Zn4IrY [F-43m, #216], neutral zinc on the iridium site (ZnIr), 24-atom cell, from the pure elements
functional: rev-vdW-DF2
remark: doubtful: it includes the strain energy of another functional's geometry
formation energy E_f: 2.64 eV

ZnNi6Mn [P-6m2, #187], neutral manganese on the nickel site (MnNi) (site 1 of 2), 24-atom cell, from the pure elements
functional: DFT-PBEsol
formation energy E_f: 0.37 eV

ZnY3 [P4/mmm, #123], neutral zinc interstitial (Zn(i)), 32-atom cell, Y-rich
functional: MACE-MPA-0 (machine-learned potential)
formation energy E_f: 1.04 eV

Pt6CaB2 [P-31m, #162], neutral calcium interstitial (Ca(i)), 27-atom cell, from the pure elements
functional: DFT-r2SCAN
formation energy E_f: -2.62 eV

NbGeTe4, neutral tellurium-site vacancy (VTe) (next to 2 Nb and 3 Te) in a sheet, 36-atom cell, from the pure elements
functional: PET-OMat-S (machine-learned potential)
remark: doubtful: the cells may differ in a second way, such as a distortion that only some of them made, so their differences needn't come from the stated change
formation energy E_f: 0.45 eV

Ge2Si [Pmm2], neutral Si-on-Ge antisite (site 8 of 8), 48-atom cell, Si-rich
functional: BEEF-vdW
remark: doubtful: it includes the strain energy of another functional's geometry
formation energy E_f: 0.03 eV

AgCa2N [Cmcm, #63], neutral boron at an interstitial site (B(i)), 32-atom cell, from the pure elements
functional: r²SCAN+SOC
remark: doubtful: it includes the strain energy of another functional's geometry
formation energy E_f: 0.41 eV

K2B2Se7 [P-1], neutral B vacancy, 44-atom cell, from the pure elements
functional: DFT-r2SCAN
formation energy E_f: 2.09 eV

InGaP2 [P-4m2], neutral P vacancy (site 4 of 4), 32-atom cell, from the pure elements
functional: DFT (LDA)
remark: doubtful: it includes the strain energy of another functional's geometry
formation energy E_f: 3.15 eV

AlMo6Ti [C2/m, #12], neutral molybdenum-site vacancy (VMo) (next to 2 Al, 4 Mo and 2 Ti), 24-atom cell, from the pure elements
functional: MACE-MPA-0 (machine-learned potential)
formation energy E_f: 2.66 eV

ordered Ga0.25Al0.75As0.625Sb0.375 [Cm, #8], neutral antimony on the arsenic site (SbAs) (site 4 of 5), 48-atom cell, from the pure elements
functional: optB88-vdW
remark: doubtful: it includes the strain energy of another functional's geometry
formation energy E_f: 0.82 eV

TiMoSn [I4/mmm], neutral Mo-on-Ti antisite, 30-atom cell, from the pure elements
functional: DFT (LDA)
remark: doubtful: it includes the strain energy of another functional's geometry
formation energy E_f: 0.98 eV

Sr3SbBr3 [Pm-3m], neutral Sb-on-Br antisite, 28-atom cell, from the pure elements
functional: DFT-PBEsol
formation energy E_f: 4.40 eV

Al4NiPt4Ru3 [Cm, #8], neutral platinum on the aluminum site (PtAl) (next to 4 Pt and 3 Ru), 36-atom cell, from the pure elements
functional: DFT-PBEsol
formation energy E_f: 1.52 eV

tin sesquioxide [C2/m, #12], neutral oxygen-site vacancy (VO) (site 1 of 3), 30-atom cell, O-rich
functional: rVV10
formation energy E_f: 3.57 eV

GaY3Si3 [Imm2, #44], neutral silicon-site vacancy (VSi) (9-fold site), 35-atom cell, from the pure elements
functional: DFT-PBEsol
formation energy E_f: 2.22 eV